When a carbon substitutional on silicon complexed with a boron substitutional on silicon (CSi–BSi) in β-Si3N4 (charge +1, spin 1, about Cs symmetry, nucleus: N with 3 Si at 1.70 to 1.73 Å, 2.59 Å from the atom with the most spin) is calculated with hybrid DFT (HSE06), the isotropic hyperfine parameter A_iso of ¹⁴N is 3.44 MHz, the b(¹⁴N) in A∥ = a + 2b is 2.34 MHz, the ¹⁴N quadrupole coupling constant e²qQ/h is -2.01 MHz, the EFG asymmetry (V_xx − V_yy)/V_zz is 0.19, the integrated spin magnetization in the atom's Voronoi volume is 0.077 electrons and the s contribution to the site's PAW-sphere spin magnetisation is 0.003 electrons.
When a vacancy of Al next to interstitial H in wurtzite AlN (space group P63mc) (charge 0, spin 1, about Cs symmetry, nucleus: N with 3 Al at 1.87 to 1.89 Å, with the most spin, mean of 2 alike) is calculated with PBEsol on HSE06 geometries, the isotropic hyperfine parameter A_iso of ¹⁴N is 9.49 MHz, the b(¹⁴N) in A∥ = a + 2b is 13.8 MHz, the ¹⁴N quadrupole coupling constant e²qQ/h is 4.02 MHz and the integrated spin magnetization in the atom's Voronoi volume is 0.618 electrons.
When a nitrogen–gallium divacancy (VN–VGa) in wurtzite GaN (space group P63mc, no. 186) (charge +1, spin 1/2, about C1 symmetry, nucleus: N with 4 Ga at 1.94 to 1.96 Å, 2.98 Å from the atom with the most spin) is calculated with DD-PBE0 on HSE06 geometries, the isotropic hyperfine parameter A_iso of ¹⁴N is 4.07 MHz, the b(¹⁴N) in A∥ = a + 2b is 2.08 MHz, the ¹⁴N quadrupole coupling constant e²qQ/h is 0.05 MHz and the integrated spin magnetization in the atom's Voronoi volume is 0.036 electrons.